Computed values

Within r2SCAN+D4, triclinic C2H7N3O2 (P-1, No. 2) (pressure: 1 GPa) is found to have a conduction-band effective mass of 3.02 m_e.